DFT results

According to DFT (r2SCAN), LuScAl2O6 (Pmc21) has a magnetic moment per atom of 0.00 μB per atom. According to DFT (r2SCAN), Li3Mg22ZrGe13 (R3) has a crystal density of 3.17 g/cc, a decomposition energy (negative if stable) of 26 meV atom⁻¹, an E_coh per atom of 2.88 eV/atom and a Fermi-level density of states of 0.25 per eV per atom. At the DFT (r2SCAN) level, TlRh3O6 (Cmcm) shows a bulk elastic modulus of 61 GPa. According to DFT (r2SCAN), Hf2Pd2In (P42/mnm) (spin-unpolarized) has a crystal density of 12.05 g/cc, an E_coh per atom of 5.35 eV/atom and a Fermi-level density of states of 0.512 per eV per atom. According to r²SCAN+rVV10, NaLiZn2Ga2Si6S6 (C2/m) has a heat of formation of -0.69 eV/atom. At the DFT (r2SCAN) level, Ba3NTe (Pm-3m) shows a bulk elastic modulus of 38 GPa. According to rev-vdW-DF2, ZnIBr (Pmmn) has a heat of formation of -0.71 eV/atom. At the DFT (r2SCAN) level, V3Re2Os2Al (I4/mmm) shows a shear modulus of elasticity of 156 GPa and a Young's modulus E of 396 GPa. According to DFT (r2SCAN), a (01-15) slab of calcium titanate (CaTiO3) (R3c) has a surface energy σ of 1.49 J m-2. According to DFT (r2SCAN), PuV2O7 (Pa-3) has a bulk elastic modulus of 69 GPa. According to DFT (r2SCAN), Ti2CoPd5 (Pmmm) has a mean atomic volume of 14.3 Å^3/atom. At the hybrid DFT (HSE06) level, TaS2Cl2 (Fddd) shows a theoretical E_g of 2.29 eV. At the DFT (r2SCAN) level, BaPbO2 (P21/c) shows a heat of formation of -2.10 eV/atom. At the r²SCAN+U level, CuMoO3 (P-1) shows a mean atomic volume of 11.4 Å^3/atom. According to DFT (r2SCAN), BaSrSc8Ru6Sb2 (P4mm) has a shear modulus of elasticity of 37 GPa and a Young's modulus E of 94 GPa. According to DFT (r2SCAN), Rb3NbTeS3 (P1) has an ion-clamped dielectric constant (r²SCAN) of 3.89. According to PET-MAD, the (010) surface of LaWO4 (Cmc21) has a ΔE_ads of undissociated H2 (relaxed and computed with an ML potential) of -0.10 eV. Experiment gives Y3Al5O12 (Ia-3d) a band gap of 6.5 eV (garnet, 298 K). At the hybrid DFT (HSE06) level, YAG garnet shows a theoretical E_g of 6.25 eV. According to DFT (r2SCAN), HfNi3 (P63/mmc) has a mean atomic volume of 12.6 Å^3/atom. According to DFT (r2SCAN), Co2TaGa (Fm-3m) has a crystal density of 11.85 g/cc, a decomposition energy (negative if stable) of -111 meV atom⁻¹, an E_coh per atom of 5.43 eV/atom and a Fermi-level density of states of 0.18 per eV per atom. According to the study of doping limits (r²SCAN+rVV10, against HSE06's band edges), InGeSe (R-3m) has a p-type doping limit relative to the valence band maximum of -0.57 eV and an E_CBM − E_pin for n-type doping of -0.64 eV. According to DFT (r2SCAN), Cs2Cu3Se4 (Fmmm) has a magnetic moment per atom of 0.00 μB per atom. At the DFT (r2SCAN) level, PdRhO4 (P2/m) (remark: the magnetic order is undecided) shows a maximum local moment m_max of 0.42 Bohr magnetons, a volume magnetization μ_0M of 0.18 T, a magnitude of the spin polarization at the Fermi level of 66 % and a FM stabilisation energy against the most favourable competing order of 1 meV per magnetic atom. At the r²SCAN+rVV10 level, Cs2NiAl4Si2 (Ccce) shows a bulk elastic modulus of 22 GPa.